At the r²SCAN level, HfZrAgAu (P4mm) (remark: metallic, and in good metals electrons carry most of the heat) shows an electron thermal conductivity k$_e$ at 300 K (WF law) of 41 W/m·K, a B/G of 2.28, a speed of sound (longitudinal) of 4.16 km s⁻¹, a shear wave velocity of 2.19 km s⁻¹, a mean acoustic wave velocity of 2.45 km s⁻¹, a θ$_{Debye}$ of 271 K and a glass limit of κ$_{lat}$ of 0.65 W/m·K. At the r²SCAN level, Sc2In2N (R-3m) (remark: metallic, and in good metals electrons carry most of the heat) shows an electron thermal conductivity k$_e$ at 300 K (WF law) of 33 W/m·K, a B/G of 2.28, a speed of sound (longitudinal) of 4.97 km s⁻¹, a shear wave velocity of 2.62 km s⁻¹, a mean acoustic wave velocity of 2.93 km s⁻¹, a θ$_{Debye}$ of 327 K and a glass limit of κ$_{lat}$ of 0.80 W/m·K. According to r²SCAN, CuBe$_2$ (Fd-3m) (remark: metallic, and in good metals electrons carry most of the heat) has an electron thermal conductivity k$_e$ at 300 K (WF law) of 150 W/m·K, a B/G of 1.03, a speed of sound (longitudinal) of 8.08 km s⁻¹, a shear wave velocity of 5.25 km s⁻¹, a mean acoustic wave velocity of 5.76 km s⁻¹, a θ$_{Debye}$ of 829 K and a glass limit of κ$_{lat}$ of 2.4 W/m·K. According to r²SCAN, Mg$_3$Ru$_2$ (P4$_1$32) (remark: metallic, and in good metals electrons carry most of the heat) has an electron thermal conductivity k$_e$ at 300 K (WF law) of 12 W/m·K, a B/G of 2.11, a speed of sound (longitudinal) of 5.85 km s⁻¹, a shear wave velocity of 3.15 km s⁻¹, a mean acoustic wave velocity of 3.52 km s⁻¹, a θ$_{Debye}$ of 411 K and a glass limit of κ$_{lat}$ of 1.0 W/m·K. At the r²SCAN level, Y5Al3C4 (P4/mbm) (remark: metallic, and in good metals electrons carry most of the heat) shows an electron thermal conductivity k$_e$ at 300 K (WF law) of 7.7 W/m·K, a B/G of 1.37, a speed of sound (longitudinal) of 6.83 km s⁻¹, a shear wave velocity of 4.15 km s⁻¹, a mean acoustic wave velocity of 4.58 km s⁻¹, a θ$_{Debye}$ of 526 K and a glass limit of κ$_{lat}$ of 1.3 W/m·K. According to r²SCAN, Ti$_6$O (P-31m) (remark: metallic, and in good metals electrons carry most of the heat) has an electron thermal conductivity k$_e$ at 300 K (WF law) of 11 W/m·K, a B/G of 2.05, a speed of sound (longitudinal) of 7.04 km s⁻¹, a shear wave velocity of 3.83 km s⁻¹, a mean acoustic wave velocity of 4.27 km s⁻¹, a θ$_{Debye}$ of 513 K and a glass limit of κ$_{lat}$ of 1.3 W/m·K. At the r²SCAN level, Sr$_2$MgZn$_7$ (P-4m2) (remark: metallic, and in good metals electrons carry most of the heat) shows an electron thermal conductivity k$_e$ at 300 K (WF law) of 35 W/m·K, a B/G of 2.21, a speed of sound (longitudinal) of 3.95 km s⁻¹, a shear wave velocity of 2.10 km s⁻¹, a mean acoustic wave velocity of 2.34 km s⁻¹, a θ$_{Debye}$ of 253 K and a glass limit of κ$_{lat}$ of 0.60 W/m·K. According to r²SCAN, Hf$_2$AlC MAX phase (P6$_3$/mmc) (remark: metallic, and in good metals electrons carry most of the heat) has an electron thermal conductivity k$_e$ at 300 K (WF law) of 47 W/m·K, a B/G of 1.27, a speed of sound (longitudinal) of 5.46 km s⁻¹, a shear wave velocity of 3.39 km s⁻¹, a mean acoustic wave velocity of 3.73 km s⁻¹, a θ$_{Debye}$ of 436 K and a glass limit of κ$_{lat}$ of 1.0 W/m·K. According to r²SCAN, Mg2NiAl3 (P63/mmc) (remark: metallic, and in good metals electrons carry most of the heat) has an electron thermal conductivity k$_e$ at 300 K (WF law) of 68 W/m·K, a B/G of 1.53, a speed of sound (longitudinal) of 7.22 km s⁻¹, a shear wave velocity of 4.27 km s⁻¹, a mean acoustic wave velocity of 4.73 km s⁻¹, a θ$_{Debye}$ of 557 K and a glass limit of κ$_{lat}$ of 1.4 W/m·K. At the r²SCAN level, SrPdIn4 (Cmcm) (remark: metallic, and in good metals electrons carry most of the heat) shows an electron thermal conductivity k$_e$ at 300 K (WF law) of 36 W/m·K, a B/G of 1.99, a speed of sound (longitudinal) of 3.58 km s⁻¹, a shear wave velocity of 1.96 km s⁻¹, a mean acoustic wave velocity of 2.19 km s⁻¹, a θ$_{Debye}$ of 224 K and a glass limit of κ$_{lat}$ of 0.49 W/m·K. At the r²SCAN level, Zr$_2$TlC MAX phase (remark: metallic, and in good metals electrons carry most of the heat) shows an electron thermal conductivity k$_e$ at 300 K (WF law) of 49 W/m·K, a B/G of 1.52, a speed of sound (longitudinal) of 5.14 km s⁻¹, a shear wave velocity of 3.04 km s⁻¹, a mean acoustic wave velocity of 3.37 km s⁻¹, a θ$_{Debye}$ of 379 K and a glass limit of κ$_{lat}$ of 0.89 W/m·K. According to r²SCAN, Tm$_3$Ru (Pnma) (remark: metallic, and in good metals electrons carry most of the heat) has an electron thermal conductivity k$_e$ at 300 K (WF law) of 6.6 W/m·K, a B/G of 2.13, a speed of sound (longitudinal) of 3.35 km s⁻¹, a shear wave velocity of 1.80 km s⁻¹, a mean acoustic wave velocity of 2.01 km s⁻¹, a θ$_{Debye}$ of 205 K and a glass limit of κ$_{lat}$ of 0.45 W/m·K. According to r²SCAN, GdRhSi$_3$ (I4mm) (remark: metallic, and in good metals electrons carry most of the heat) has an electronic contribution to the thermal conductivity (WF law, PBEsol, 300 K) of 22 W/m·K, a B/G of 2.09, a speed of sound (longitudinal) of 5.60 km s⁻¹, a shear wave velocity of 3.03 km s⁻¹, a mean acoustic wave velocity of 3.38 km s⁻¹, a θ$_{Debye}$ of 391 K and a glass limit of κ$_{lat}$ of 0.98 W/m·K. According to r²SCAN, W2C (P-31m) (remark: metallic, and in good metals electrons carry most of the heat) has an electron thermal conductivity k$_e$ at 300 K (WF law) of 16 W/m·K, a B/G of 2.05, a speed of sound (longitudinal) of 5.89 km s⁻¹, a shear wave velocity of 3.20 km s⁻¹, a mean acoustic wave velocity of 3.57 km s⁻¹, a θ$_{Debye}$ of 458 K and a glass limit of κ$_{lat}$ of 1.3 W/m·K. Experiment gives W2C (phase not stated) a Debye temperature of 330 K. At the r²SCAN level, SrMgAgZn (R3m) (remark: metallic, and in good metals electrons carry most of the heat) shows an electron thermal conductivity k$_e$ at 300 K (WF law) of 49 W/m·K, a B/G of 2.14, a speed of sound (longitudinal) of 3.59 km s⁻¹, a shear wave velocity of 1.93 km s⁻¹, a mean acoustic wave velocity of 2.15 km s⁻¹, a θ$_{Debye}$ of 216 K and a glass limit of κ$_{lat}$ of 0.47 W/m·K. At the r²SCAN level, Ca$_2$MgPd$_2$ (Immm) (remark: metallic, and in good metals electrons carry most of the heat) shows an electron thermal conductivity k$_e$ at 300 K (WF law) of 100 W/m·K, a B/G of 2.27, a speed of sound (longitudinal) of 4.47 km s⁻¹, a shear wave velocity of 2.36 km s⁻¹, a mean acoustic wave velocity of 2.63 km s⁻¹, a θ$_{Debye}$ of 277 K and a glass limit of κ$_{lat}$ of 0.64 W/m·K.